## hexagonal lanthanum oxide in P-3m1, neutral point defect V_O (4-fold site), 30-atom host supercell, O-rich regime
r2SCAN results
formation enthalpy: 6.90 eV